Task: estimate the r2SCAN result for TiW7 (P4/mmm).
Answer: ΔEf -0.07 eV per atom